First-principles data

At the r²SCAN level, Mn₃PdPt₂Ni₆ (C2/m) shows a mean Pt–neighbor distance (12 nearest neighbors) of 2.607 Å and a mean Pd–neighbor distance (12 nearest neighbors) of 2.609 Å.